Relaxed structures from a DFT study of Cu on Si's site at the C core of the basal 90° Shockley partial in SiC (P63mc)

They can include metastable forms and reference structures, such as a clean host or a free molecule. Learned potentials proposed many of the starting structures, and made any amorphous part.

The defect in the dipole's cell (C448CuSi447, charge -1), relaxed in r2SCAN:
896
Lattice="19.5304 -20.1947 -1.4829 17.7455 20.1947 1.5496 0 0 12.3107" pbc="T T T"
C 7.02 -2.979 -0.1
Si 5.321 -2.276 -0.087
C 19.108 -17.971 -0.031
Si 20.911 -17.349 -0.03
C 20.988 -15.452 -0.007
C 15.691 -15.425 -0.013
Si 17.466 -14.803 -0.006
Si 22.784 -14.829 -0.001
C 17.5 -12.909 0.015
C 22.817 -12.919 0.025
Si 15.738 -12.277 0.015
Si 21.045 -12.288 0.023
Si 26.389 -12.308 0.047
C 10.428 -10.419 0.023
C 15.736 -10.398 0.033
C 21.052 -10.39 0.041
Si 13.962 -9.78 0.032
Si 19.272 -9.761 0.041
C 8.646 -7.957 0.005
C 13.94 -7.903 0.049
Si 10.416 -7.357 0.035
C 31.813 -5.314 0.029
Si 6.939 -4.85 -0.04
Si 28.179 -4.572 0.037
C 33.737 -2.81 -0.005
C 28.168 -2.598 0.002
Si 31.969 -2.148 -0.021
C 26.399 -10.387 0.053
Si 24.619 -9.744 0.05
C 19.249 -7.863 0.059
C 24.614 -7.826 0.065
C 29.973 -7.818 0.053
Si 15.694 -7.259 0.058
Si 21.02 -7.23 0.066
Si 26.398 -7.174 0.067
C 10.406 -5.511 0.057
C 15.641 -5.376 0.082
C 20.966 -5.338 0.086
C 26.382 -5.252 0.081
Si 12.127 -4.815 0.077
Si 17.387 -4.727 0.088
Si 22.735 -4.692 0.095
C 12.062 -2.927 0.121
C 17.272 -2.835 0.112
C 22.617 -2.798 0.124
Si 10.284 -2.409 0.129
Si 15.473 -2.217 0.119
Si 20.789 -2.187 0.117
Si 26.223 -2.074 0.132
C 15.244 -0.332 0.147
C 20.572 -0.304 0.137
Si 18.764 0.322 0.125
Si 13.406 0.28 0.182
Si 24.045 0.369 0.195
C 25.84 -0.219 0.301
C 9.752 -0.569 0.432
C 8.303 -0.567 1.155
C 29.622 -0.193 1.304
Si 7.86 -2.412 1.445
C 2.918 -0.323 1.434
Si 4.761 0.281 1.378
Si 31.414 0.386 1.426
C 4.952 2.182 1.438
Si 6.806 2.791 1.42
Si 18.251 -17.335 1.51
C 23.66 -15.468 1.537
C 18.331 -15.442 1.53
Si 14.835 -14.778 1.529
Si 20.115 -14.814 1.535
Si 7.765 -7.353 1.538
C 7.776 -5.5 1.521
C 4.429 -2.902 1.464
C 30.999 -2.756 1.531
Si 2.715 -2.218 1.46
Si 34.672 -2.185 1.528
Si 29.209 -2.049 1.501
C 34.882 -0.291 1.491
Si 36.689 0.332 1.505
C 31.588 2.275 1.499
Si 33.364 2.881 1.513
Si 28.167 3.02 1.525
C 6.818 4.71 1.51
C 28.179 4.867 1.541
Si 29.949 5.45 1.539
Si 10.43 10.444 1.544
C 15.799 12.31 1.531
C 21.099 12.279 1.536
Si 17.584 12.931 1.529
Si 22.872 12.885 1.536
Si 12.242 12.978 1.529
C 17.644 14.822 1.509
C 22.909 14.758 1.514
Si 19.437 15.449 1.504
Si 14.1 15.487 1.505
C 19.555 17.344 1.476
Si 17.816 17.994 1.474
C 14.858 -12.895 1.55
C 20.153 -12.913 1.557
C 25.487 -12.929 1.582
Si 13.092 -12.273 1.551
Si 18.385 -12.284 1.557
Si 23.713 -12.291 1.57
C 13.087 -10.408 1.567
C 18.388 -10.395 1.575
C 23.724 -10.383 1.585
Si 11.312 -9.808 1.564
Si 16.613 -9.766 1.575
Si 21.942 -9.753 1.584
Si 27.291 -9.741 1.595
C 11.3 -7.947 1.574
C 16.587 -7.876 1.594
C 21.926 -7.848 1.602
C 27.296 -7.812 1.602
Si 13.05 -7.297 1.588
Si 18.35 -7.243 1.601
Si 23.705 -7.207 1.607
Si 29.079 -7.166 1.59
C 13.013 -5.423 1.612
C 18.292 -5.355 1.622
C 23.663 -5.308 1.627
C 29.092 -5.231 1.578
Si 9.537 -4.919 1.598
Si 14.745 -4.751 1.623
Si 20.05 -4.713 1.629
Si 30.925 -4.657 1.564
Si 25.444 -4.643 1.631
C 10.502 2.103 1.637
C 15.935 2.202 1.644
C 21.247 2.228 1.644
C 26.431 2.389 1.638
Si 12.293 2.774 1.639
Si 17.696 2.836 1.636
Si 22.985 2.875 1.644
C 12.238 4.68 1.601
C 17.613 4.725 1.609
C 22.92 4.759 1.61
Si 8.628 5.303 1.557
Si 14.019 5.333 1.601
Si 19.377 5.363 1.606
Si 24.663 5.429 1.596
C 8.638 7.237 1.556
C 13.993 7.243 1.578
C 19.339 7.255 1.583
C 24.643 7.298 1.577
C 29.954 7.318 1.559
Si 12.206 7.872 1.569
Si 17.557 7.878 1.578
Si 22.868 7.891 1.579
Si 28.18 7.92 1.562
C 12.208 9.786 1.552
C 17.55 9.769 1.557
C 22.856 9.762 1.563
Si 15.776 10.408 1.551
Si 21.088 10.394 1.557
Si 26.396 10.378 1.565
C 9.547 -3.086 1.659
C 14.639 -2.858 1.652
C 19.93 -2.82 1.653
C 25.349 -2.744 1.668
Si 12.848 -2.26 1.667
Si 18.12 -2.201 1.651
Si 23.484 -2.156 1.668
C 12.531 -0.38 1.737
C 17.914 -0.316 1.665
C 23.216 -0.278 1.719
Si 16.096 0.309 1.673
Si 21.415 0.338 1.68
Si 10.645 0.21 1.866
Si 26.623 0.544 1.883
Si 7.457 0.238 2.726
Si 28.833 0.548 2.807
C 5.607 -0.364 2.898
C 19.107 -17.97 3.048
Si 20.909 -17.347 3.049
Si 6.929 -4.861 3.047
C 6.999 -2.994 2.999
Si 5.325 -2.259 2.982
C 32.239 -0.262 2.979
Si 2.071 0.319 2.971
Si 34.04 0.349 3.025
C 7.68 2.124 2.972
C 2.245 2.213 2.989
C 29.009 2.394 3.043
Si 4.068 2.824 2.977
Si 30.769 2.942 3.046
Si 5.932 5.347 3.037
C 14.976 14.842 3.047
C 20.286 14.798 3.049
Si 22.068 15.411 3.049
Si 16.78 15.465 3.043
C 16.896 17.362 3.019
C 20.986 -15.451 3.072
C 15.691 -15.425 3.065
Si 17.466 -14.803 3.072
Si 22.781 -14.828 3.078
C 17.5 -12.909 3.092
C 22.815 -12.919 3.103
Si 15.738 -12.277 3.092
Si 21.044 -12.288 3.101
Si 26.389 -12.307 3.126
C 10.428 -10.418 3.101
C 15.736 -10.398 3.11
C 21.052 -10.39 3.119
C 26.4 -10.388 3.131
Si 13.962 -9.779 3.109
Si 19.272 -9.761 3.119
Si 24.619 -9.745 3.128
C 8.646 -7.955 3.083
C 13.939 -7.901 3.125
C 19.249 -7.863 3.137
C 24.615 -7.826 3.143
C 29.973 -7.819 3.13
Si 10.418 -7.357 3.113
Si 15.694 -7.259 3.135
Si 21.021 -7.23 3.143
Si 26.399 -7.174 3.145
C 10.409 -5.51 3.135
C 31.813 -5.314 3.106
Si 28.179 -4.572 3.115
C 33.736 -2.81 3.073
C 28.168 -2.598 3.08
Si 31.969 -2.148 3.056
C 34.208 2.239 3.051
Si 9.537 2.701 3.133
C 9.528 4.638 3.116
C 14.934 4.71 3.146
C 20.274 4.736 3.15
C 25.545 4.83 3.136
C 30.813 4.815 3.073
Si 11.318 5.301 3.129
Si 16.707 5.352 3.143
Si 22.029 5.38 3.145
Si 27.301 5.465 3.091
C 11.311 7.228 3.109
C 16.671 7.251 3.12
C 21.995 7.264 3.122
C 27.295 7.324 3.1
Si 9.531 7.873 3.095
Si 14.884 7.874 3.114
Si 20.219 7.881 3.119
Si 25.519 7.91 3.112
C 9.538 9.798 3.084
C 14.882 9.774 3.094
C 20.206 9.764 3.099
C 25.511 9.769 3.106
Si 13.105 10.421 3.088
Si 18.437 10.401 3.093
Si 23.737 10.383 3.099
C 13.127 12.333 3.071
C 18.456 12.296 3.072
C 23.738 12.253 3.081
Si 14.92 12.946 3.067
Si 20.233 12.914 3.071
C 15.641 -5.375 3.157
C 20.966 -5.338 3.164
C 26.382 -5.252 3.159
Si 12.134 -4.819 3.157
Si 17.387 -4.727 3.164
Si 22.735 -4.692 3.172
C 12.078 -2.935 3.201
C 17.271 -2.835 3.187
C 22.618 -2.798 3.202
Si 10.315 -2.402 3.222
Si 15.471 -2.219 3.192
Si 20.789 -2.187 3.194
Si 26.223 -2.074 3.21
C 15.238 -0.334 3.215
C 20.573 -0.304 3.213
Si 18.765 0.322 3.201
C 13.24 2.172 3.188
C 18.603 2.214 3.179
C 23.866 2.259 3.19
Si 15.013 2.817 3.177
Si 20.354 2.85 3.178
Si 25.569 2.969 3.175
Si 13.4 0.278 3.256
Si 24.045 0.369 3.272
C 25.84 -0.219 3.378
C 9.889 -0.565 3.508
C 8.306 -0.556 4.136
C 29.622 -0.193 4.381
C 4.434 -2.88 4.535
Si 7.886 -2.387 4.513
Si 2.713 -2.215 4.536
C 2.927 -0.32 4.501
Si 4.756 0.293 4.457
Si 31.414 0.386 4.504
C 4.939 2.186 4.516
Si 6.778 2.778 4.515
C 18.002 19.89 4.53
Si 18.251 -17.334 4.589
C 23.66 -15.47 4.615
C 18.331 -15.442 4.608
Si 14.835 -14.778 4.607
Si 20.115 -14.815 4.615
C 14.858 -12.895 4.628
C 20.152 -12.914 4.636
Si 13.092 -12.273 4.628
Si 18.385 -12.284 4.635
Si 23.714 -12.294 4.648
C 13.088 -10.408 4.644
Si 11.312 -9.807 4.642
Si 7.766 -7.352 4.617
C 7.778 -5.498 4.6
Si 30.925 -4.657 4.642
C 30.999 -2.756 4.609
Si 34.671 -2.185 4.606
Si 29.209 -2.049 4.579
C 34.88 -0.291 4.571
Si 36.686 0.332 4.585
C 31.588 2.275 4.577
Si 33.364 2.881 4.592
Si 28.167 3.019 4.603
C 6.819 4.689 4.574
C 28.179 4.867 4.619
Si 8.626 5.292 4.638
Si 29.949 5.45 4.617
C 8.636 7.228 4.633
C 29.954 7.318 4.637
Si 12.203 7.867 4.646
Si 28.18 7.92 4.64
C 12.207 9.783 4.629
C 17.55 9.769 4.635
C 22.856 9.762 4.641
Si 10.43 10.444 4.622
Si 15.776 10.408 4.629
Si 21.088 10.393 4.635
Si 26.396 10.378 4.643
C 15.799 12.31 4.609
C 21.098 12.277 4.614
Si 17.584 12.931 4.607
Si 22.87 12.88 4.616
Si 12.242 12.978 4.607
C 17.643 14.822 4.587
C 22.905 14.75 4.595
Si 19.435 15.449 4.582
Si 14.1 15.487 4.583
C 19.551 17.345 4.555
Si 17.812 17.995 4.553
C 25.489 -12.938 4.656
C 18.388 -10.395 4.653
C 23.725 -10.386 4.663
Si 16.613 -9.766 4.653
Si 21.942 -9.754 4.662
Si 27.292 -9.742 4.673
C 11.301 -7.947 4.652
C 16.587 -7.876 4.671
C 21.927 -7.849 4.679
C 27.296 -7.812 4.68
Si 13.052 -7.299 4.666
Si 18.35 -7.243 4.678
Si 23.705 -7.208 4.685
Si 29.08 -7.166 4.668
C 13.017 -5.427 4.691
C 18.292 -5.355 4.699
C 23.663 -5.308 4.705
C 29.092 -5.231 4.655
Si 9.539 -4.915 4.674
Si 14.749 -4.753 4.701
Si 20.05 -4.713 4.707
Si 25.443 -4.643 4.709
C 9.555 -3.084 4.732
C 14.649 -2.861 4.731
C 19.93 -2.821 4.73
C 25.349 -2.744 4.746
Si 12.863 -2.261 4.748
Si 18.12 -2.202 4.727
Si 23.483 -2.156 4.746
C 17.913 -0.317 4.739
Si 16.096 0.308 4.747
C 10.509 2.09 4.716
C 15.935 2.201 4.72
C 21.247 2.228 4.722
C 26.431 2.389 4.716
Si 12.298 2.77 4.717
Si 17.697 2.836 4.713
Si 22.985 2.875 4.722
C 12.237 4.676 4.678
C 17.613 4.725 4.687
C 22.92 4.759 4.688
Si 14.018 5.332 4.678
Si 19.377 5.363 4.684
Si 24.663 5.429 4.674
C 13.992 7.241 4.655
C 19.339 7.255 4.661
C 24.642 7.298 4.655
Si 17.557 7.878 4.656
Si 22.868 7.892 4.657
C 12.573 -0.378 4.826
C 23.216 -0.279 4.797
Si 21.414 0.337 4.757
Si 10.701 0.188 4.949
Si 26.623 0.544 4.961
Si 7.489 0.216 5.8
Si 28.833 0.548 5.885
C 5.619 -0.359 5.964
Si 2.08 0.32 6.049
C 7.684 2.115 6.039
C 19.109 -17.97 6.127
Si 20.912 -17.349 6.131
C 15.691 -15.425 6.143
Si 17.466 -14.803 6.15
Si 6.935 -4.848 6.124
C 7.015 -2.977 6.071
Si 5.336 -2.254 6.059
Si 31.969 -2.148 6.134
C 32.239 -0.262 6.057
Si 34.039 0.349 6.104
C 2.245 2.212 6.068
C 34.208 2.239 6.129
C 29.009 2.394 6.12
Si 4.063 2.825 6.064
Si 30.769 2.943 6.123
Si 5.933 5.337 6.115
C 13.127 12.332 6.148
C 18.457 12.297 6.15
Si 14.92 12.946 6.145
Si 20.234 12.916 6.148
C 14.975 14.842 6.125
C 20.288 14.803 6.127
Si 22.07 15.419 6.124
Si 16.779 15.465 6.122
C 16.894 17.362 6.098
C 20.988 -15.453 6.151
Si 22.783 -14.831 6.16
C 17.5 -12.909 6.17
C 22.816 -12.921 6.182
Si 15.738 -12.277 6.17
Si 21.044 -12.288 6.179
Si 26.389 -12.31 6.203
C 10.428 -10.419 6.178
C 15.736 -10.398 6.188
C 21.052 -10.391 6.196
C 26.4 -10.39 6.208
Si 13.963 -9.781 6.187
Si 19.273 -9.761 6.196
Si 24.619 -9.745 6.206
C 8.648 -7.956 6.16
C 13.941 -7.903 6.203
C 19.249 -7.863 6.214
C 24.615 -7.827 6.221
C 29.973 -7.819 6.207
Si 10.418 -7.356 6.19
Si 15.695 -7.26 6.213
Si 21.02 -7.23 6.221
Si 26.399 -7.174 6.222
C 10.41 -5.508 6.211
C 15.643 -5.377 6.235
C 20.965 -5.338 6.242
C 26.382 -5.252 6.236
C 31.812 -5.314 6.184
Si 12.137 -4.82 6.234
Si 17.39 -4.728 6.242
Si 22.735 -4.692 6.25
Si 28.178 -4.572 6.192
C 33.736 -2.81 6.151
C 28.168 -2.598 6.157
Si 9.544 2.692 6.212
C 9.528 4.631 6.194
C 14.935 4.71 6.223
C 20.274 4.735 6.227
C 25.545 4.83 6.213
C 30.813 4.816 6.151
Si 11.318 5.298 6.208
Si 16.707 5.352 6.221
Si 22.029 5.379 6.222
Si 27.301 5.465 6.168
C 11.311 7.225 6.187
C 16.671 7.251 6.198
C 21.995 7.264 6.199
C 27.295 7.324 6.177
Si 9.53 7.87 6.172
Si 14.884 7.873 6.191
Si 20.219 7.881 6.196
Si 25.519 7.91 6.19
C 9.538 9.795 6.161
C 14.882 9.773 6.171
C 20.207 9.764 6.177
C 25.511 9.769 6.183
Si 13.105 10.419 6.165
Si 18.438 10.402 6.171
Si 23.737 10.383 6.177
C 23.739 12.253 6.159
C 12.085 -2.938 6.277
C 17.276 -2.836 6.265
C 22.617 -2.798 6.279
Si 10.321 -2.404 6.298
Si 15.48 -2.22 6.271
Si 20.788 -2.187 6.272
Si 26.223 -2.074 6.288
C 15.256 -0.335 6.296
C 20.571 -0.304 6.291
Si 13.429 0.277 6.338
Si 18.762 0.322 6.279
Si 24.044 0.369 6.35
C 13.245 2.171 6.267
C 18.602 2.214 6.257
C 23.866 2.259 6.267
Si 15.015 2.817 6.255
Si 20.353 2.849 6.255
Si 25.569 2.969 6.253
C 25.839 -0.219 6.456
C 9.912 -0.569 6.568
C 8.33 -0.549 7.199
C 29.622 -0.193 7.459
Si 4.776 0.29 7.542
C 4.438 -2.879 7.608
Si 7.894 -2.371 7.603
Si 2.718 -2.215 7.613
C 2.94 -0.32 7.578
C 34.883 -0.291 7.648
Si 31.413 0.386 7.582
C 4.946 2.183 7.595
Si 6.785 2.773 7.6
C 6.821 4.685 7.649
C 19.554 17.347 7.632
Si 17.813 17.995 7.631
C 18.009 19.891 7.607
Si 18.251 -17.334 7.667
C 23.664 -15.475 7.694
C 18.331 -15.442 7.686
Si 14.835 -14.778 7.685
Si 20.116 -14.815 7.693
C 14.858 -12.895 7.706
C 20.153 -12.914 7.713
C 25.489 -12.937 7.732
Si 13.092 -12.273 7.706
Si 18.385 -12.284 7.713
Si 23.715 -12.294 7.725
C 13.088 -10.408 7.722
C 18.388 -10.395 7.731
C 23.725 -10.386 7.74
Si 11.312 -9.808 7.72
Si 16.613 -9.766 7.731
Si 21.942 -9.754 7.74
C 11.301 -7.948 7.729
C 16.587 -7.876 7.749
Si 7.766 -7.35 7.693
Si 13.053 -7.301 7.743
Si 29.079 -7.166 7.745
C 7.779 -5.498 7.675
C 29.092 -5.231 7.733
Si 30.924 -4.657 7.72
C 30.999 -2.756 7.687
Si 34.672 -2.185 7.684
Si 29.209 -2.049 7.656
Si 36.691 0.332 7.663
C 31.588 2.275 7.655
Si 33.364 2.881 7.669
Si 28.167 3.02 7.681
C 28.179 4.867 7.696
Si 8.627 5.29 7.717
Si 29.949 5.45 7.695
C 8.637 7.227 7.71
C 13.992 7.241 7.733
C 19.339 7.255 7.738
C 24.642 7.298 7.733
C 29.954 7.318 7.714
Si 12.203 7.867 7.724
Si 17.558 7.878 7.733
Si 22.868 7.891 7.735
Si 28.18 7.92 7.717
C 12.207 9.782 7.706
C 17.55 9.77 7.713
C 22.856 9.762 7.718
Si 10.43 10.443 7.699
Si 15.776 10.408 7.707
Si 21.088 10.395 7.712
Si 26.397 10.378 7.721
C 15.8 12.31 7.687
C 21.1 12.28 7.691
Si 17.585 12.931 7.685
Si 22.872 12.886 7.693
Si 12.242 12.978 7.684
C 17.644 14.823 7.664
C 22.909 14.76 7.67
Si 14.1 15.487 7.661
Si 19.436 15.451 7.66
Si 27.292 -9.742 7.75
C 21.926 -7.849 7.757
C 27.296 -7.813 7.757
Si 18.35 -7.243 7.756
Si 23.705 -7.208 7.763
C 13.02 -5.431 7.767
C 18.292 -5.355 7.778
C 23.663 -5.308 7.782
Si 9.539 -4.913 7.752
Si 14.751 -4.754 7.778
Si 20.05 -4.714 7.785
Si 25.443 -4.643 7.786
C 9.56 -3.084 7.809
C 14.656 -2.863 7.807
C 19.931 -2.821 7.808
C 25.349 -2.744 7.824
Si 12.873 -2.265 7.825
Si 18.121 -2.202 7.807
Si 23.483 -2.156 7.823
C 17.916 -0.317 7.82
Si 16.1 0.308 7.831
Si 21.414 0.337 7.835
C 10.513 2.081 7.794
C 15.935 2.201 7.8
C 21.247 2.228 7.799
C 26.431 2.389 7.793
Si 12.298 2.768 7.795
Si 17.696 2.836 7.792
Si 22.985 2.875 7.8
C 12.237 4.675 7.756
C 17.613 4.725 7.764
C 22.92 4.758 7.765
Si 14.018 5.331 7.756
Si 19.377 5.363 7.761
Si 24.663 5.429 7.751
C 12.594 -0.382 7.898
C 23.215 -0.279 7.875
Si 10.731 0.169 8.014
Si 26.623 0.544 8.038
Si 7.524 0.213 8.888
C 5.644 -0.367 9.048
Si 28.833 0.548 8.962
C 7.005 -2.993 9.144
Si 5.341 -2.26 9.138
C 32.239 -0.262 9.134
Si 2.092 0.318 9.13
C 7.693 2.117 9.116
C 2.253 2.21 9.148
C 19.109 -17.971 9.203
Si 20.913 -17.35 9.206
C 20.988 -15.453 9.227
C 15.691 -15.425 9.22
Si 17.466 -14.803 9.227
Si 22.785 -14.831 9.236
C 17.5 -12.909 9.248
Si 15.738 -12.277 9.248
C 8.647 -7.957 9.237
Si 6.931 -4.852 9.2
C 33.736 -2.81 9.228
C 28.168 -2.598 9.235
Si 31.969 -2.148 9.212
Si 34.04 0.349 9.181
C 34.208 2.239 9.206
C 29.009 2.394 9.198
Si 4.078 2.816 9.153
Si 30.769 2.943 9.201
C 30.813 4.816 9.228
Si 5.938 5.335 9.196
Si 27.301 5.464 9.246
Si 9.531 7.871 9.25
C 9.538 9.796 9.238
C 14.882 9.774 9.248
Si 13.105 10.42 9.242
Si 18.438 10.402 9.248
C 13.127 12.333 9.225
C 18.457 12.297 9.227
C 23.739 12.253 9.235
Si 14.92 12.946 9.222
Si 20.235 12.917 9.226
C 14.976 14.842 9.203
C 20.289 14.804 9.203
Si 22.072 15.421 9.201
Si 16.78 15.466 9.199
C 16.896 17.363 9.175
C 22.817 -12.921 9.258
Si 21.045 -12.288 9.256
Si 26.39 -12.309 9.279
C 10.429 -10.419 9.256
C 15.736 -10.398 9.266
C 21.052 -10.39 9.274
C 26.399 -10.388 9.285
Si 13.962 -9.78 9.265
Si 19.273 -9.761 9.274
Si 24.619 -9.745 9.284
C 13.94 -7.902 9.282
C 19.249 -7.863 9.292
C 24.615 -7.826 9.298
C 29.973 -7.818 9.285
Si 10.418 -7.357 9.267
Si 15.694 -7.259 9.291
Si 21.02 -7.23 9.299
Si 26.398 -7.174 9.3
C 10.413 -5.511 9.287
C 15.642 -5.376 9.315
C 20.966 -5.338 9.32
C 26.382 -5.252 9.314
C 31.813 -5.314 9.261
Si 12.142 -4.825 9.31
Si 17.388 -4.728 9.321
Si 22.735 -4.692 9.328
Si 28.178 -4.572 9.27
C 17.274 -2.836 9.345
C 13.242 2.171 9.347
C 18.602 2.214 9.335
C 23.866 2.259 9.345
Si 9.539 2.692 9.287
Si 15.013 2.817 9.334
Si 20.353 2.85 9.333
Si 25.569 2.969 9.33
C 9.53 4.634 9.271
C 14.935 4.71 9.301
C 20.274 4.735 9.305
C 25.545 4.83 9.291
Si 11.319 5.299 9.286
Si 16.707 5.352 9.298
Si 22.029 5.379 9.3
C 11.312 7.226 9.265
C 16.671 7.251 9.275
C 21.995 7.264 9.277
C 27.295 7.324 9.255
Si 14.884 7.873 9.269
Si 20.219 7.881 9.274
Si 25.519 7.91 9.268
C 20.206 9.764 9.254
C 25.511 9.769 9.261
Si 23.737 10.383 9.254
C 12.102 -2.952 9.352
C 22.617 -2.798 9.357
Si 10.345 -2.418 9.367
Si 15.475 -2.22 9.353
Si 20.788 -2.187 9.351
Si 26.223 -2.074 9.365
C 15.25 -0.335 9.38
C 20.572 -0.304 9.37
Si 13.416 0.277 9.423
Si 18.764 0.322 9.359
Si 24.044 0.369 9.428
C 25.839 -0.219 9.534
C 9.969 -0.598 9.611
C 8.447 -0.634 10.132
C 29.622 -0.193 10.537
Si 7.908 -2.334 10.643
Si 4.82 0.275 10.64
Si 18.251 -17.335 10.743
C 7.779 -5.504 10.75
C 4.436 -2.897 10.683
Si 2.723 -2.218 10.692
Si 29.209 -2.049 10.734
C 2.949 -0.325 10.659
C 34.883 -0.291 10.724
Si 36.691 0.332 10.739
Si 31.414 0.386 10.659
C 4.966 2.173 10.683
C 31.588 2.275 10.732
Si 6.824 2.752 10.712
Si 33.364 2.881 10.747
C 6.824 4.692 10.725
C 17.645 14.823 10.741
C 22.907 14.751 10.745
Si 14.1 15.487 10.738
Si 19.437 15.45 10.738
C 19.556 17.346 10.709
Si 17.816 17.995 10.709
C 18.015 19.89 10.684
C 23.664 -15.472 10.769
C 18.331 -15.442 10.763
Si 14.835 -14.778 10.762
Si 20.116 -14.815 10.769
C 14.857 -12.895 10.783
C 20.153 -12.914 10.791
C 25.49 -12.935 10.811
Si 13.092 -12.273 10.784
Si 18.385 -12.284 10.79
Si 23.716 -12.293 10.802
C 13.087 -10.408 10.8
C 18.388 -10.395 10.809
C 23.725 -10.385 10.818
Si 11.312 -9.808 10.798
Si 16.613 -9.766 10.809
Si 21.942 -9.754 10.817
Si 27.291 -9.742 10.828
C 11.3 -7.947 10.807
C 16.587 -7.876 10.827
C 21.926 -7.849 10.835
C 27.296 -7.812 10.835
Si 7.766 -7.353 10.77
Si 13.051 -7.299 10.824
Si 18.35 -7.243 10.834
Si 23.705 -7.207 10.84
Si 29.079 -7.166 10.823
C 29.092 -5.231 10.811
Si 9.537 -4.916 10.825
Si 30.925 -4.657 10.797
C 30.999 -2.757 10.764
Si 34.673 -2.185 10.761
Si 28.167 3.02 10.758
C 12.238 4.678 10.834
C 17.613 4.725 10.842
C 22.92 4.759 10.843
C 28.179 4.867 10.774
Si 8.63 5.296 10.796
Si 14.018 5.332 10.833
Si 19.377 5.363 10.839
Si 24.663 5.429 10.829
Si 29.949 5.45 10.772
C 8.639 7.233 10.786
C 13.993 7.242 10.81
C 19.339 7.256 10.816
C 24.642 7.298 10.81
C 29.954 7.318 10.792
Si 12.206 7.872 10.801
Si 17.557 7.878 10.811
Si 22.868 7.892 10.812
Si 28.18 7.92 10.795
C 12.208 9.786 10.782
C 17.55 9.769 10.79
C 22.856 9.762 10.796
Si 10.43 10.444 10.777
Si 15.776 10.408 10.784
Si 21.088 10.394 10.79
Si 26.397 10.378 10.798
C 15.8 12.31 10.764
C 21.098 12.277 10.769
Si 17.585 12.931 10.762
Si 22.871 12.882 10.769
Si 12.242 12.978 10.762
C 13.016 -5.428 10.85
C 18.292 -5.355 10.856
C 23.663 -5.308 10.86
Si 14.747 -4.752 10.858
Si 20.05 -4.713 10.863
Si 25.443 -4.643 10.864
C 9.561 -3.095 10.875
C 14.646 -2.86 10.89
C 19.93 -2.821 10.887
C 25.349 -2.744 10.901
Si 12.857 -2.257 10.904
Si 18.12 -2.201 10.885
Si 23.484 -2.156 10.901
C 17.915 -0.317 10.899
Si 16.097 0.308 10.91
Si 21.414 0.338 10.913
C 10.499 2.098 10.875
C 15.934 2.202 10.878
C 21.247 2.228 10.877
C 26.43 2.389 10.871
Si 12.293 2.77 10.873
Si 17.696 2.836 10.87
Si 22.985 2.875 10.877
C 12.561 -0.376 10.989
C 23.216 -0.279 10.953
Si 10.651 0.205 11.081
Si 26.623 0.544 11.116
Cu 7.539 0.217 11.886
Si 28.833 0.548 12.04
C 5.556 -0.439 12.18
C 32.239 -0.262 12.212
Si 2.087 0.315 12.203
C 2.25 2.209 12.222
C 7.741 2.247 12.239
Si 4.076 2.817 12.22
Si 34.04 0.349 12.258
C 34.208 2.239 12.283
C 29.009 2.394 12.276
Si 30.769 2.943 12.279
C 30.813 4.815 12.306
Si 5.94 5.337 12.269
Si 27.301 5.465 12.324
C 11.319 7.239 12.342
C 27.295 7.324 12.333
Si 9.533 7.874 12.327
Si 14.884 7.874 12.346
Si 25.519 7.91 12.345
C 9.538 9.799 12.316
C 14.882 9.774 12.326
C 20.206 9.764 12.332
C 25.511 9.769 12.338
Si 13.105 10.421 12.32
Si 18.437 10.402 12.326
Si 23.737 10.383 12.332
C 13.127 12.333 12.304
C 18.456 12.296 12.305
C 23.738 12.252 12.313
Si 14.92 12.946 12.3
Si 20.234 12.915 12.303
C 14.976 14.842 12.28
C 20.287 14.8 12.281
Si 22.071 15.413 12.274
Si 16.78 15.465 12.277
C 16.897 17.362 12.252
C 13.239 2.173 12.425
C 18.603 2.214 12.413
C 23.866 2.259 12.423
Si 9.522 2.736 12.364
Si 15.012 2.818 12.411
Si 20.354 2.85 12.411
Si 25.569 2.969 12.408
C 9.553 4.672 12.351
C 14.934 4.711 12.379
C 20.274 4.736 12.383
C 25.545 4.83 12.369
Si 11.326 5.317 12.363
Si 16.707 5.352 12.376
Si 22.029 5.38 12.378
C 16.671 7.251 12.353
C 21.995 7.264 12.355
Si 20.219 7.881 12.352
C 18.011 19.889 13.759
